Compound	Space group	Case	Theory	Electron affinity [eV]	lab value
periclase (magnesia)	-	(110) surface plane, 7.5 Å film	HSE	2.23	MgO (Fm-3m): electron affinity = 0.85 eV
GaAlAs2	C2	(100) surface, 14.2 Å film	GGA-PBE	4.23	-